C₁₀H₁₁ClO₂ in P1̄ / r2SCAN+rVV10 / effective mass of electrons: 3.00 m_e